Calculated properties

HSE06+BSE run on ScInPbCl6 (P312) finished: binding energy of the lowest direct exciton = 0.864 eV, energy of the lowest bright exciton = 3.533 eV, refractive index at 589 nm with excitons = 2.137
r²SCAN50 run on MnTa2O6 (C2/m), on the lattice of MnV2O6 finished: net moment = 0.6 μB/atom
OFR2 run on PdAlTe4 (No. 12), under biaxial strain of -2.4% in the (001) plane finished: density of states within about 0.2 eV of the Fermi level = 0.471 states/eV per atom
PBEsol run on Ga2NP (No. 160) (remark: without LO-TO splitting) finished: top optical phonon = 618 cm-1
r2SCAN run on CdZn3S3Te (No. 8) (remark: without LO-TO splitting) finished: top optical phonon = 305 cm-1
LDA run on PbCd3Se2Te2 (Amm2) finished: volume = 31 Å³/atom
PBEsol run on Cs2GeP2 (No. 72), (100)-plane biaxial strain: -3.6%, cell clamped out of plane finished: lowest optical phonon at the zone centre (negative if imaginary) = 47.44 cm⁻¹
r²SCAN+D3(BJ)-ATM+SOC run on L21 ScCu2In, under biaxial strain of +2% in the (001) plane finished: density of states within about 0.2 eV of the Fermi level = 0.350 states/eV per atom, mean Fermi velocity = 6.133 10⁵ m/s, energy relative to the unstrained cell = 5.338 meV/atom, mean in-plane stress, positive in tension = 2.631 GPa